Calculated properties

crystal & system & method & remark & result \\
\hline
a-HfO2 (6.7 OH/nm²) & reaction [C4H9S]* + Hf(OtBu)4 → OtBu* + [C4H9S]Hf(OtBu)3 (Hf(OtBu)4 = tetrakis(tert-butoxo)hafnium) at a full inhibitor layer of butanethiol (bound by BuSH + OH* → C4H9S* + H2O; 3.3 per nm²), less one molecule per cell,, at a gas pressure of 10 Pa, in a 1.19 nm² simulation cell & transition-state theory on optB88-vdW//r2SCAN+rVV10 & not checked against measurements; crowded by its periodic images; in the adsorbed product the ligand only bridges to the surface; no saddle was found; one patch of a glass that a learned potential made; the products lie above the transition state; with estimated vibrations & log10 of the net rate per site in s⁻¹ at 150 °C, ignoring competing reactions -12.3; log10 of the net rate per site in s⁻¹ at 250 °C, ignoring competing reactions -9.6; log10 of the net rate per site in s⁻¹ at 350 °C, ignoring competing reactions -7.8 \\
clean ruthenium (0001) surface & reaction Ru(dmbd)(CO)3 → C9H9O3Ru* + H* (by C-H scission; Ru(dmbd)(CO)3 = tricarbonyl(2,3-dimethylbutadiene)ruthenium) at a full inhibitor layer of (dimethylamino)trimethylsilane (bound by SiMe3(NMe2) → SiC5H14N* + ½ H2; 1.9 per nm²), at a gas pressure of 10 Pa, in a 1.57 nm² simulation cell & transition-state theory on optB88-vdW//r2SCAN+rVV10 & not checked against measurements; assumes that the H is carried off; the inhibitors move aside, over an unknown barrier; with estimated vibrations & log10 of the net rate per site in s⁻¹ at 150 °C, ignoring competing reactions -10.5; log10 of the net rate per site in s⁻¹ at 250 °C, ignoring competing reactions -9.1; log10 of the net rate per site in s⁻¹ at 350 °C, ignoring competing reactions -8.0 \\
clean copper (111) surface & reaction CoCp2 → C10H9Co* + H* (by C-H scission; CoCp2 = bis(cyclopentadienyl)cobalt), at a gas pressure of 10 Pa, in a 0.88 nm² simulation cell & transition-state theory on optB88-vdW//r2SCAN+rVV10 & r2SCAN+rVV10 missed its lab check on sticking probabilities; assumes that the H is carried off & log10 of the net rate per site in s⁻¹ at 150 °C, ignoring competing reactions -0.8; log10 of the net rate per site in s⁻¹ at 250 °C, ignoring competing reactions -0.8; log10 of the net rate per site in s⁻¹ at 350 °C, ignoring competing reactions -0.9; log10 of the net rate per site in s⁻¹ at 450 °C, ignoring competing reactions -0.9 \\
a-SiO2 (4.1 OH/nm²) & reaction O-[C3H9Si]* + Mo(NMe2)4 → O-Mo(NMe2)3* + [C3H9Si]NMe2 (Mo(NMe2)4 = tetrakis(dimethylamido)molybdenum) at a full inhibitor layer of (dimethylamino)trimethylsilane (bound by SiMe3(NMe2) + H* → SiC3H9* + C2H7N; 2.8 per nm²), less one molecule per cell,, at a gas pressure of 10 Pa, in a 1.45 nm² simulation cell & transition-state theory on optB88-vdW//r2SCAN+rVV10 & not checked against measurements; from a constrained structure, not a true saddle; one patch of a glass that a learned potential made; the separated products may be too high; the slab has a lower form; with estimated vibrations & log10 of the net rate per site in s⁻¹ at 150 °C, ignoring competing reactions -24.2; log10 of the net rate per site in s⁻¹ at 250 °C, ignoring competing reactions -20.6; log10 of the net rate per site in s⁻¹ at 350 °C, ignoring competing reactions -18.0 \\
a-Al2O3 (7.2 OH/nm²) & reaction C3H9OSi* + H2 → C3H10OSi + H* at a full inhibitor layer of chlorotrimethylsilane (bound by SiMe3Cl + H* → SiC3H9* + HCl; 2.7 per nm²), at a gas pressure of 10 Pa, in a 1.11 nm² simulation cell & transition-state theory on HSE06-D3(BJ)//r2SCAN+rVV10 & r2SCAN+rVV10 missed its lab check on layers' densities and losses; one patch of a glass that a learned potential made; other bonds change too; the slab has a lower form & log10 of the net rate per site in s⁻¹ at 150 °C, ignoring competing reactions -19.1; log10 of the net rate per site in s⁻¹ at 250 °C, ignoring competing reactions -14.0; log10 of the net rate per site in s⁻¹ at 350 °C, ignoring competing reactions -10.9; log10 of the net rate per site in s⁻¹ at 450 °C, ignoring competing reactions -9.0 \\
bare Mo(110) & reaction MoO2Cl2 → MoOCl2* + O* at a full inhibitor layer of butanal (bound by butanal → C4H7O* + ½ H2; 5.9 per nm²), less one molecule per cell,, 1.54 nm² cell, gas at 10 Pa & transition-state theory on optB88-vdW//r2SCAN+rVV10 & not checked against measurements; a higher saddle may lie on the way; the adsorbed precursor is ionized, so this holds only at about one per cell; the inhibitors move aside, over an unknown barrier; with estimated vibrations & log10 of the net rate per site in s⁻¹ at 250 °C, ignoring competing reactions 4.2; log10 of the net rate per site in s⁻¹ at 400 °C, ignoring competing reactions 4.2; log10 of the net rate per site in s⁻¹ at 550 °C, ignoring competing reactions 3.7 \\
clean tungsten (110) surface & reaction Mo(NMe2)4 → C8H23MoN4* + H* (by C-H scission; Mo(NMe2)4 = tetrakis(dimethylamido)molybdenum) at a full inhibitor layer of acetylacetone (enol) (bound by Hacac → C5H7O2* + ½ H2; 2.7 per nm²), less one molecule per cell,, at a gas pressure of 10 Pa, in a 1.48 nm² simulation cell & transition-state theory on r2SCAN+rVV10 & not checked against measurements; an unconfirmed saddle; assumes that the H is carried off; with estimated vibrations & log10 of the net rate per site in s⁻¹ at 150 °C, ignoring competing reactions -0.1; log10 of the net rate per site in s⁻¹ at 250 °C, ignoring competing reactions -1.3; log10 of the net rate per site in s⁻¹ at 350 °C, ignoring competing reactions -2.0 \\
pristine (100) surface of TiN & reaction [C8H10N]* + Ru(EtCp)2 → EtCp* + [C8H10N]Ru(EtCp)* (Ru(EtCp)2 = bis(ethylcyclopentadienyl)ruthenium) at a full inhibitor layer of N,N-dimethylaniline (bound by PhNMe2 → C8H10N* + ½ H2; 2.2 per nm²), less one molecule per cell,, at a gas pressure of 10 Pa, in a 1.78 nm² simulation cell & transition-state theory on rev-vdW-DF2//r2SCAN+rVV10 & not checked against measurements; from a constrained structure, not a true saddle; its electronic state is in doubt; the final products' energy is unknown; with estimated vibrations & log10 of the net rate per site in s⁻¹ at 150 °C, ignoring competing reactions -52.5; log10 of the net rate per site in s⁻¹ at 250 °C, ignoring competing reactions -42.6; log10 of the net rate per site in s⁻¹ at 350 °C, ignoring competing reactions -35.9 \\